{"formula": "NaLiGeF6", "sg": "P321", "xc": "r²SCANh", "computed minimum direct band gap [eV]": 8.65, "volumetric mass density [g/cc]": 3.43, "decomposition energy (negative if stable) [meV atom⁻¹]": 3}